Simulation summary

With LDA, we obtain for K2LiAs (space group R3m) a CBM effective mass of 0.14 m_0.

With GGA-PBEsol, we obtain for Cs2Na2HfSe3S (space group P1) a CBM effective mass of 0.45 m_0.